formula; symmetry; method; result
CuZrTiO5; No. 19; r2SCAN+U; "Cu 3d orbital occupancy per atom 9.2; centre of gravity of the occupied Cu 3d states with respect to the top of the valence band -3.22 eV; Zr 4d orbital occupancy per atom 1.7; centre of gravity of the occupied Zr 4d states with respect to the top of the valence band -3.79 eV; Ti 3d orbital occupancy per atom 1.9; centre of gravity of the occupied Ti 3d states with respect to the top of the valence band -3.85 eV"
Ba2SbCl; No. 62; r2SCAN+rVV10; "Ba 5p orbital occupancy per atom 5.9; centre of gravity of the occupied Ba 5p states with respect to the top of the valence band -13.80 eV; Sb 5s orbital occupancy per atom 1.8; centre of gravity of the occupied Sb 5s states with respect to the top of the valence band -7.83 eV; Sb 5p orbital occupancy per atom 5.0; centre of gravity of the occupied Sb 5p states with respect to the top of the valence band -1.02 eV"